Computed values

* β-silicon carbide, Rh replacing Si (RhSi), charge +1, no free-carrier scattering: r²SCAN + T-matrix and Boltzmann transport (remark: this method missed its lab check on dopants that give free carriers; the defect's scattering is probably a little low; may not be converged in the phonon mesh) critical defect concentration for a 10% drop in κL at 300 K 2.1e+18 cm⁻³, critical defect concentration for a 50% drop in κL at 300 K 6.4e+19 cm⁻³